DFT results

Task: estimate the DFT (LDA) result for cubic Nb-Al-Au compound Nb6AlAu in Pm-3 (remark: doubtful: the cell and its end members may not have kept one structure).
Answer: enthalpy of mixing ΔH_mix from the Pm-3n end members Nb3Au and Nb3Al -4.203 meV atom⁻¹